Simulation summary

Crystal & Space group & System & Functional & Remark & Result \\
\hline
Ru & P6$_{3}$/mmc & Cu in solid solution & optB86b-vdW on r²SCAN geometries & the same calculation in r2SCAN missed its lab check on differences between solutes & equilibrium vacancy-mechanism diffusion activation energy Q, measured from its lowest-energy site 4.76 eV \\
amorphous Ga2O3 & - & O atom (bonded to 3 Ga; 2.58 Å from the defect) at interstitial H (charge -1; as H on metal; nearest metals Ga at 1.6 Å, Ga at 2.5 Å, Ga at 2.6 Å, Ga at 2.8 Å and Ga at 3.7 Å) & r2SCAN & such values missed their lab check; a learned potential made the glass; usually not the lowest form at this charge; includes a lasting rearrangement of the glass & C_Q(¹⁷O) 4.41 MHz; quadrupolar asymmetry 0.78 \\
monoclinic β polymorph of Ga$_{2}$O$_{3}$ (C2/m) with Ga-site Nb doping (site fraction 4.17%, dopant density 1.6×10²¹/cm³) & - & periodic supercell, dopant charge state q = 0, site next to 6 O, undoped r2SCAN cell parameters, site point group m, SOC not included & LAK on r²SCAN geometries & not checked against measurements; dopant states pin the Fermi level, so the carrier count is an estimate & ΔE on doping (lowest sublevel of the split CB edge, majority spin) -0.004 eV; spectral weight of the lowest majority-spin level of the split conduction band minimum 30 %; doping-induced shift of the second-lowest majority-spin CBM sublevel 0.156 eV; spectral weight of the second-lowest level into which the conduction band edge splits (majority spin) 66 % \\
CH$_{2}$CHCH(CH$_{2}$)O* → CH$_{2}$CHCHCH$_{2}$* + O* on Ir(111) & - & - & r²SCAN+rVV10//rev-vdW-DF2 & not checked against measurements & ΔE$_{rxn}$ (species adsorbed separately) -0.48 eV \\
bare Cu(111) & - & O atom (bonded to H and C, and to Cu of the surface) of intact adsorbed iPrOH, coverage 1.14 per nm² & r²SCAN on r²SCAN+rVV10 geometries & - & Bader charge on O in the ground state -1.18 e; Bader charge of O with the core hole (hole charge included) -1.07 e; increase in the adsorbate's Bader electron population with the core hole (an overestimate of the charge transfer) 0.39 \\
cubic BAs & - & Sb$_{As}$, atoms exchanged with reservoirs of the pure elements & rev-vdW-DF2 with HSE06 band edges & not checked against measurements & defect formation energy with E$_{F}$ halfway between the VBM and CBM 1.35 eV; q minimizing the formation energy E$_{f}$(q) at E$_{F}$ = E$_{g}$/2 above the VBM 0.00 e \\
beta-Si$_{3}$N$_{4}$ & - & V$_{N}$, charge +2, spin 1/2, on the N site with 3 Si at a mean 1.73 Å, about Cs symmetry, nucleus: N with 3 Si at 1.68 to 1.76 Å, 3.79 Å from the atom with the most spin, mean of 2 alike & r²SCAN on HSE06 geometries & this charge is never the stable one; in a test radical the isotropic part was over 25% off the all-electron value & a$_{iso}$(¹⁴N) 4.74 MHz; b(¹⁴N) in A∥ = a + 2b 1.20 MHz \\
zinc-blende GeSi & F$\bar{4}$3m & Pt$_{Si}$ & HSE06 & unreliable, as a larger cell changes the relaxation energy greatly & average vibrational quantum for hole capture by a center of charge -1 30 meV \\
reaction 3 TiSi(s) + Si3H8(g) → 3 TiSi2(s) + 4 H2(g) & - & - & rev-vdW-DF2 & not checked against measurements & ΔE$_{el}$ for the reaction -1.13 eV; ΔG$_{rxn}$ (200 °C, each gas at 1 bar) -2.63 eV; ΔG$_{rxn}$ (300 °C, each gas at 1 bar) -2.91 eV; ΔG$_{rxn}$ (400 °C, each gas at 1 bar) -3.19 eV \\
amorphous carbon-doped silicon oxide (SiCOH) with a methyl/Si molar ratio of two thirds (represented by Si$_{27}$C$_{18}$O$_{45}$H$_{54}$) & - & one CO2 molecule, at the TS, bottleneck of one cell, d(center–nearest atom) = 1.68 Å in the unperturbed host, guest–host d$_{min}$ = 2.33 Å for O···H & r²SCAN+rVV10 & the glass is a bond-switching model & harmonic vibrational frequency of the guest's highest mode with the glass atoms frozen 2410 1/cm; 2nd highest harmonic eigenfrequency of the guest with the glass immobilised 1350 1/cm; 3rd highest harmonic vibrational wavenumber of the guest in the rigid glass 640 1/cm; 4th highest guest harmonic frequency in the frozen-host approximation 640 1/cm; 5th highest guest harmonic frequency in the frozen-host approximation 160 1/cm; 6th highest guest harmonic frequency in the frozen-host approximation 110 1/cm \\
the gas-phase reaction SiMe2(NMe2)2 + NH3 → SiMe2(NH2)(NMe2) + HNMe2 & - & - & ωB97M-V//PBE0-D3(BJ) & not checked against measurements; the barrier from the reactants' complex may be much higher & one-step enthalpic barrier at 298 K, measured from the isolated reactants 136.1 kJ mol⁻¹; one-step free-energy barrier at T = 298 K and p = 1 bar, measured from the isolated reactants 186 kJ mol⁻¹; one-step free-energy barrier at T = 500 K and p = 1 bar, measured from the isolated reactants 219 kJ mol⁻¹; one-step free-energy barrier at T = 700 K and p = 1 bar, measured from the isolated reactants 251 kJ mol⁻¹ \\
amorphous 4:2:3 indium-gallium-zinc oxide & - & Zn atom (bonded to 4 O at 1.87 to 2.29 Å), defect-free, melt-quenched sample 5 & HSE06 on r²SCAN geometries & such values missed their lab check; a learned potential made the glass & ⁶⁷Zn quadrupole coupling C_Q (eQV_zz/h) -37.6 MHz \\
isolated neutral Na–Ge atom pair & - & lowest-energy state found, with respect to the isolated atoms & scalar-relativistic MP2 & not checked against measurements & interaction potential at an internuclear distance of 1.6 Å 5.727 eV; interaction potential at an internuclear distance of 1.8 Å 2.339 eV; interaction potential at an internuclear distance of 2 Å 0.406 eV; interaction potential at an internuclear distance of 2.2 Å -0.634 eV; interaction potential at an internuclear distance of 2.4 Å -1.135 eV \\
MgF2(110) & - & reaction Mg(hfac)* + F* + Hhfac(g) → Mg(hfac)2* + HF(g) at a top Mg atom (originally bonded to 5 F), 1.58 nm² cell & RPBE//r²SCAN+rVV10 & not checked against measurements; a state may be metastable & reaction energy for uptake of the ligand 1.94 eV \\
the gas-phase dissociative electron attachment e⁻ + ZnCl(OMe) → ZnCl⁻ + OCH3 & - & - & ωB97M-V//ωB97X-D3(BJ) & not checked against measurements & reaction threshold energy from thermochemistry at 0 K 1.27 eV \\
wurtzite Zn$_{0.67}$Mg$_{0.33}$O with 6.25% uncompensated vacancies on the oxygen sublattice & - & stress-free, single Zn$_{32}$Mg$_{16}$O$_{45}$ special quasirandom structure, collective polarization reversal through the hexagonal-BN-like intermediate & r2SCAN & not checked against measurements & polarization switching barrier 70.1 meV per formula unit; ΔE(reversed − initial), same dopant site occupancy 0.3 meV per formula unit; spontaneous polarisation along c, taken as half the switched charge 83.5 μC/cm2 \\